Simulation summary

Task: estimate the HSE06 result for the (11-20) surface of Al3As2Sb in P3m1 (6.2 Å film).
Answer: ionisation energy 5.58 eV

Task: estimate the HSE06 result for the (11-20) facet of trigonal SnGe2Se3 in P3m1 (film thickness 8.0 Å).
Answer: ionisation energy 5.05 eV

Q: What does PBEsol give for a freestanding sheet of Ga4TeSeS2 (remark: doubtful)?
A: The ionisation energy is 5.45 eV.

Task: estimate the PBE result for the (11-20) facet of rhombohedral Ga5As4Sb in R3m (film thickness 8.3 Å).
Answer: ionisation energy 4.85 eV

Task: estimate the LDA result for a freestanding sheet of monoclinic Hf4TiSe10 in C2/m (thickness of 2 layers).
Answer: ionisation energy 5.66 eV

Task: estimate the PBE result for the (010) facet of monoclinic SnGeSiN4 in P2_1/m (film thickness 7.8 Å).
Answer: ionisation energy 5.68 eV

Q: What does PBE+D3(BJ) give for a sheet of Mo3S5Se in Cm (1 layer) (remark: doubtful)?
A: The ionisation energy is 5.91 eV.

Q: What does HSE06@PBE give for the (110) facet of orthorhombic Li4C2PN3 in Amm2 (film thickness 6.0 Å)?
A: The ionisation energy is 5.30 eV.

Task: estimate the vdW-DF-C09 result for a freestanding sheet of alpha-tin monoxide in P4/nmm (thickness of 4 layers).
Answer: ionisation energy 4.14 eV
Measurements on SnO (P4/nmm) find an ionisation energy of 4.65 eV (film, p-type, measured in air, photoelectron spectroscopy in air).

Q: What does r2SCAN give for the (11-20) facet of rhombohedral InAlPAs in R3m (film thickness 10.2 Å)?
A: The ionisation energy is 5.46 eV.

Task: estimate the PBE result for the (001) facet of orthorhombic germanium in Cmcm (d_slab = 13.2 Å, hydrogen termination).
Answer: ionisation energy 3.83 eV

Task: estimate the TPSS result for the (001) facet of baddeleyite-type TaNO (film thickness 5.2 Å).
Answer: ionisation energy 6.42 eV

Q: What does MS2 give for a film, in (010) orientation, of GaAl2As3 (t_film ≈ 12 Å, surface ∥ parent {110}_cubic, outermost As → Sb)?
A: The ionisation energy is 4.83 eV.

Task: estimate the r2SCAN+rVV10 result for a freestanding sheet of rhombohedral indium monoselenide in R3m (1 layer thick).
Answer: ionisation energy 6.32 eV

Q: What does HSEsol give for the (11-20) surface of 2H-ScCuO2 in P63/mmc (6.4 Å film)?
A: The ionisation energy is 5.02 eV.

Task: estimate the r2SCAN result for a sheet of Sn2Pt2Se3S5 (remark: doubtful).
Answer: ionisation energy 5.89 eV

Task: estimate the r2SCAN result for the (11-20) facet of rhombohedral SnGeSSe in R3m (film thickness 8.0 Å).
Answer: ionisation energy 4.92 eV

Task: estimate the HSE06@PBE result for a freestanding sheet of tetragonal CdTeMoO6 in P-42_1m (1 layer thick).
Answer: ionisation energy 8.87 eV

Task: estimate the LDA result for a freestanding sheet of rhombohedral antimony telluride in R-3m (1 layer thick).
Answer: ionisation energy 5.12 eV

Task: estimate the RPBE result for the (110) facet of zinc-blende boron antimonide (film thickness 7.5 Å).
Answer: ionisation energy 4.72 eV

Task: estimate the r2SCAN+D3(BJ) result for a freestanding sheet of hexagonal SnSSe in P6_3mc (1 layer thick) (remark: doubtful).
Answer: ionisation energy 6.65 eV

Q: What does PBE+D3 give for the (11-20) facet of wurtzite aluminum phosphide (film thickness 5.8 Å)?
A: The ionisation energy is 5.67 eV.

Task: estimate the PBE+D3(BJ) result for a sheet of 1T-SnSe2 in P-3m1 (5 layers).
Answer: ionisation energy 5.81 eV

Task: estimate the PBE+D3(BJ) result for a freestanding sheet of trigonal InGaS2 in P-3m1 (thickness of 2 layers).
Answer: ionisation energy 5.94 eV